r²SCAN gives the (11-21) surface plane of InNiLa in P-62m, #189 (outermost layer 2 Ni, subsurface 2 La and, on the other side, outermost layer NiIn, subsurface La) a γ_avg of 0.97 J m-2 and a mean direction-averaged surface stress (tensile positive) of 1.0 N/m.
r²SCAN+rVV10 predicts that the (010) surface of C20H31N8O11V3Zn2 in P1 (ending in C over O, 3 H (out of 4 H) and N) has a WF of 4.73 eV.
HSE predicts that the (130) surface of BaCoOS in Cmcm (ending in Co over Ba, from the bulk band edges) has a CBM depth below vacuum of 1.49 eV.
r²SCAN+rVV10 with HSE06 band edges gives the Sc_i defect in ScSbTe3 in Pnma, #62 (in the growth that favours it most) a defect formation energy with EF halfway between the VBM and CBM of 2.32 eV.
r²SCAN gives the (001) surface plane of CuSeO3 (cupric selenite) in P-1, #2 (outermost layer a half-occupied layer of Cu, subsurface SeO) a γ_surf of 0.26 J m-2.
r²SCAN with HSE06 band edges gives the v_In defect in InMg2AgS4 in I-42m, #121 (in the growth that favours it most) (remark: further charges may be stable) a defect formation energy with EF halfway between the VBM and CBM of 3.03 eV.
r²SCAN gives the (010) surface of LiMgAsO4 in Pnma (ending in half a plane of Li over O) a γ_avg of 0.81 J m-2, an occupied surface-state energy relative to the VBM of 0.58 eV and a mean direction-averaged surface stress (tensile positive) of 0.0 N/m.
r²SCAN gives the (100) surface plane of Sn2Pt2La in P2_1/m, #11 (outermost layer Sn, subsurface PtSn) an outward displacement of the outermost Sn atoms relative to the slab centre of 0.22 Å.
r²SCAN gives the (331) surface plane of pyrochlore V2Lu2O7 (outermost layer O, subsurface O, 2 Lu (out of Lu3VO4) and O) a WF of 4.56 eV.
HSE predicts that the K_Ba defect in Ga6Ba2O11 in Pnnm, #58 (site 4g at 0.03 0.15 0) (remark: further charges may be stable) has a trap level Et − Ev (0/-1) of 0.74 eV and a trap depth Ec − Et (0/-1) of 3.79 eV.
r²SCAN+rVV10 gives Pb2CdI6 in P-31m a shortest Cd–I bond length of 3.02 Å and a shortest Pb–I bond length of 3.22 Å.
r²SCAN predicts that a neutral Sc vacancy in thortveitite (Sc2Si2O7) in C2/m (Sc-rich) has a defect formation energy without geometry optimisation of 16.75 eV and a change in net magnetic moment of 3 μ_B.